Q: What does MS0 give for RbMoBr6 (space group R-3m, No. 166)?
A: The maximum spin magnetic moment on a single atom is 0.927 μB.

Task: estimate the DFT (LDA) result for NbW2S2Se4 (space group P3m1).
Answer: DOS near EF (about ±0.2 eV) 0.358 states/eV per atom

Q: What does MS-B86bl give for MnZn2InN (space group P4/mmm) (remark: doubtful: it includes the strain energy of another functional's geometry)?
A: The ΔHf is 0.26 eV per atom.

Q: What does EV93 give for EuPd3B (space group Pm-3m, No. 221)?
A: The DOS near EF (about ±0.2 eV) is 1.830 states/eV per atom, the spin polarization P close to the Fermi level is 58.94 % and the maximum spin magnetic moment on a single atom is 6.483 μB.

Task: estimate the DFT (LDA) result for B19 MoPt (remark: doubtful: it includes the strain energy of another functional's geometry).
Answer: ΔHf -0.36 eV per atom

Q: What does rev-vdW-DF2 give for 4Hb-TaS2 (space group P6_3/mmc, No. 194)?
A: The DOS near EF (about ±0.4 eV) is 0.520 states/eV per atom.

Q: What does optB88-vdW give for ordered SrTe0.75S0.25 (space group Pm-3m, No. 221)?
A: The theoretical electronic band gap is 2.04 eV.

Q: What does DFT-PBEsol give for TiNi3Ge2 (space group P6_3/mmc, No. 194) (-0.8% uniaxial strain parallel to [0001])?
A: The volume is 12.4 Å³ per atom.

Q: What does HSE12s give for In3Se4 (space group R-3m, No. 166)?
A: The theoretical electronic band gap is 0.00 eV.
In experiments on In3Se4 (phase not stated), the optical gap is 0.55 eV (approximate, self-doped n-type).

Q: What does PET-OMat-S (machine-learned potential) give for Pb4SbAsBr2 (space group I-4m2, No. 119)?
A: The ΔHf is -0.36 eV per atom.

Q: What does DFT-PBEsol give for NaSnF2Br (space group P2_1/m, No. 11)?
A: The volume is 20.4 Å³ per atom.

Q: What does DFT-PBEsol give for Sb6MoO12 (space group R-3, No. 148)?
A: The volume is 15.2 Å³ per atom.

Task: estimate the DFT (LDA) result for KGaTe2 (space group I-42d, No. 122).
Answer: ΔHf -0.64 eV per atom

Q: What does DFT-HSE06 give for PdPtCu4Zn6 (space group I4/mmm, No. 139)?
A: The ΔHf is -0.31 eV per atom.

Task: estimate the MACE-MPA-0 (machine-learned potential) result for In2CoNi9 (space group P4/mmm).
Answer: volume 12.3 Å³ per atom

Q: What does PET-OMAD-S (machine-learned potential) give for TiSn (space group P6_3/mmc, No. 194) (remark: without LO-TO splitting)?
A: The highest-frequency Γ mode without LO–TO splitting is 286 cm^-1.